crystal, system, theory, remark, result
bare Pt(111) surface, "ordered monolayer of the thiol C12H23F3S (R-SH → RS* + ½ H2, R = 12,12,12-trifluorododecyl), packing density 3.75 molecules/nm², 1 per supercell", r2SCAN+rVV10 on rev-vdW-DF2 geometries, not checked against measurements, grafting energy per molecule from the vapour onto the ungrafted surface (favourable when negative) -2.83 eV; bare-surface work function Φ0 5.83 eV
"4H-SiC(0001), with one OH on each top Si atom", "ordered monolayer of the silanetriol C12H12O3Si (O-H* + R-Si(OH)3 → O-Si(OH)2R* + H2O, R = biphenyl-4-yl), 4.07 molecules per nm², 2 per cell", rev-vdW-DF2, not checked against measurements; on the hexagonally stacked one of this polytype's two terraces; the silanes aren't cross-linked, grafting energy per molecule from the vapour onto the ungrafted surface (favourable when negative) -0.73 eV; SAM formation energy per area vs the unfunctionalized surface and gas-phase precursor (favorable when negative) -3.0 eV/nm²
clean rutile SnO2 (110) surface, "ordered monolayer of C6H6O (R-OH → RO* + H*, R = phenyl, H* on a surface anion), packing density 4.66 molecules/nm², 2 per supercell", BEEF-vdW on rev-vdW-DF2 geometries, not checked against measurements; sensitive to the slab's thickness, grafting energy per molecule from the vapour onto the ungrafted surface (favourable when negative) -1.19 eV
bare Ta(110) surface, "ordered monolayer of the sulfonic acid C18H38O3S (R-SO3H → RSO3* + ½ H2, R = octadecyl), packing density 5.21 molecules/nm², 2 per supercell", BEEF-vdW on rev-vdW-DF2 geometries, not checked against measurements, grafting energy per molecule from the vapour onto the ungrafted surface (favourable when negative) -3.14 eV; bare-surface work function Φ0 5.01 eV
pristine NiAl(110), "ordered monolayer of the phosphonic acid C4H11O3P (R-PO(OH)2 → RPO3H* + ½ H2, R = butyl), packing density 4.33 molecules/nm², 1 per supercell", rev-vdW-DF2, not checked against measurements, grafting energy per molecule from the vapour onto the ungrafted surface (favourable when negative) -2.60 eV; SAM formation energy per area vs the unfunctionalized surface and gas-phase precursor (favorable when negative) -11.3 eV/nm²; bare-surface work function Φ0 4.97 eV
pristine AlN(10-10), "ordered monolayer of the phosphonic acid C18H39O3P (R-PO(OH)2 → RPO3H* + H*, R = octadecyl, H* on a surface anion), packing density 3.24 molecules/nm², 1 per supercell", BEEF-vdW on rev-vdW-DF2 geometries, "not checked against measurements; protons moved, so the layer isn't quite the equation's product", grafting energy per molecule from the vapour onto the ungrafted surface (favourable when negative) -7.36 eV
bare Au(111) surface, "ordered monolayer of the carboxylic acid C7HF5O2 (R-COOH → RCOO* + ½ H2, R = pentafluorophenyl), packing density 3.92 molecules/nm², 2 per supercell", BEEF-vdW on rev-vdW-DF2 geometries, not checked against measurements; without the herringbone reconstruction, grafting energy per molecule from the vapour onto the ungrafted surface (favourable when negative) 0.11 eV; bare-surface work function Φ0 5.39 eV
bare RuAl(110), "ordered monolayer of the thiol C4H10S (R-SH → RS* + ½ H2, R = butyl), 3.19 molecules per nm², 2 per cell", r2SCAN+rVV10 on rev-vdW-DF2 geometries, not checked against measurements; r2SCAN+rVV10's magnetism here may be an artefact, grafting energy per molecule from the vapour onto the ungrafted surface (favourable when negative) -2.56 eV; bare-surface work function Φ0 4.82 eV
bare Mo(110) surface, "ordered monolayer of the carboxylic acid C12H22O2 (R-COOH → RCOO* + ½ H2, R = undec-10-enyl), packing density 4.09 molecules/nm², 2 per supercell", rev-vdW-DF2, "not checked against measurements; a carboxylate has bent over, and binds through its carbon too", grafting energy per molecule from the vapour onto the ungrafted surface (favourable when negative) -3.12 eV; SAM formation energy per area vs the unfunctionalized surface and gas-phase precursor (favorable when negative) -12.8 eV/nm²
bare Co(0001) surface, "ordered monolayer of the carboxylic acid C7H5F9O2 (R-COOH → RCOO* + ½ H2, R = 1H,1H,2H,2H-perfluorohexyl), packing density 3.17 molecules/nm², 1 per supercell", r2SCAN+rVV10 on rev-vdW-DF2 geometries, not checked against measurements, grafting energy per molecule from the vapour onto the ungrafted surface (favourable when negative) -1.58 eV; bare-surface work function Φ0 5.14 eV
pristine MgO(100), "ordered monolayer of the thiol C10H5F17S (R-SH → RS* + H*, R = 1H,1H,2H,2H-perfluorodecyl, H* on a surface anion), packing density 2.84 molecules/nm², 1 per supercell", r2SCAN+rVV10 on rev-vdW-DF2 geometries, "not checked against measurements; protons moved, so the layer isn't quite the equation's product", grafting energy per molecule from the vapour onto the ungrafted surface (favourable when negative) -1.33 eV
clean rutile GeO2 (110) surface, "ordered monolayer of the amine C6H7N (R-NH2 → RNH2*, R = phenyl), packing density 4.2 molecules/nm², 3 per supercell", BEEF-vdW on rev-vdW-DF2 geometries, not checked against measurements; sensitive to the slab's thickness; not every molecule is bonded to the surface, grafting energy per molecule from the vapour onto the ungrafted surface (favourable when negative) -1.04 eV